Calculated properties

Experiment gives Bi2O3 (P21/c) a static permittivity of 18.2 (298 K, at 2 MHz). With PBEsol, we obtain for epsilon-bismuth oxide a low-frequency dielectric constant of 28.3. With PBEsol, we obtain for Li2GaBS4 (space group I-4, tetragonal) (on the lattice of Li2ScBS4) a low-frequency dielectric constant of 8.5. With r²SCAN, we obtain for Na6B2AsP3 (space group R3, rhombohedral) a low-frequency dielectric constant of 10.5. With PBEsol, we obtain for RbAlS2 (space group C2/c, monoclinic) a low-frequency dielectric constant of 8.4. With r²SCAN, we obtain for potassium lanthanum sulfide (KLaS2) (space group R-3m, rhombohedral) (-1.5% uniaxial strain along [1-100]) a low-frequency dielectric constant of 11.8. Calculations on Ba2TeH2 (space group I4/mmm, tetragonal) with r²SCAN yield a low-frequency dielectric constant of 12.4. With PBEsol, we obtain for CsRb3HFBr2 (space group Pm) a low-frequency dielectric constant of 7.9. Calculations on In3NbO4 (space group Imm2, orthorhombic) with PBEsol yield a low-frequency dielectric constant of 24.4. With r²SCAN, we obtain for Rb2AcYTe3S (space group Pm, monoclinic) a low-frequency dielectric constant of 13.1. In the lab, CaO (Fm-3m) shows a static permittivity of 11.8 (NaCl type). Calculations on rock-salt CaO (space group Fm-3m) with r2SCAN+D4 yield a low-frequency dielectric constant of 13.8. With PBEsol, we obtain for Li2BeSi (space group F-43m) (remark: doubtful) a low-frequency dielectric constant of 23.4. With PBEsol, we obtain for CaMg2H6 (space group P4/mmm, tetragonal) (+2.4% biaxial strain in the (110) plane) a low-frequency dielectric constant of 14.6.